Calculated properties

stepped Mo(110) with a single Mo adatom and a close-packed step having Al at every second edge position by PBEsol (remark: the same calculation in r2SCAN+rVV10 missed its lab check on metal adatoms; the adatom is metastable, as it's lower once it enters or rearranges the surface; the added element's arrangement is assumed) → adsorption energy at the step foot, relative to the free atom (negative = bound) -6.535 eV